{"formula": "clean In₂O₃(111) slab with the bixbyite structure", "case": "top In atom (originally bonded to 5 O) carrying 3 Cl and 1 en (the surface has 3 H on its O atoms; en = ethylenediamine), 1.78 nm² surface cell", "xc": "r2SCAN+rVV10", "remark": "a state may be metastable", "Bader charge of the In atom [e]": 1.78, "total Bader charge of the ligands [e]": -1.71, "outward displacement of the In atom [Å]": 2.63, "length of the In atom's shortest bond to the surface [Å]": 2.18, "number of the In atom's remaining bonds to the surface": 1}
{"formula": "InF3(01-12)", "case": "top In atom (originally bonded to 6 F) carrying 2 H (the surface has 2 F fewer), 1.17 nm² cell", "xc": "r2SCAN+rVV10", "remark": "a state may be metastable", "Bader charge of the In atom [e]": 1.82, "total Bader charge of the ligands [e]": -0.62, "outward displacement of the In atom [Å]": 0.32, "length of the In atom's shortest bond to the surface [Å]": 2.09, "number of the In atom's remaining bonds to the surface": 4}